Calculated properties

r2SCAN, from the optical spectrum gives ScRh3Ir2 [R-3m] a plasma energy of the free electrons of 5.52 eV. r2SCAN+rVV10, from the optical spectrum predicts that Th2SnTe [Fm-3m] has a plasma energy of the free electrons of 3.49 eV. r2SCAN, from the optical spectrum gives Ca3Al2Si4 [P-62m] a plasma energy of the free electrons of 3.85 eV. r2SCAN, from the optical spectrum predicts that B2 YRh [Pm-3m] has a plasma energy of the free electrons of 4.71 eV.